Calculations on an O atom (neighbours Ga at 1.81 Å (which has 4 O), Zn at 1.88 Å (4 O), Zn at 1.95 Å (4 O)) in InGaZnO₄ in a low-density amorphous state at 5.53 g/cm³ (pristine, quenched model 6) with r²SCAN ΔSCF (remark: not checked against measurements; a learned potential made the glass) yield an oxygen 1s core-level binding energy minus its mean value in the film without defects of -0.38 eV.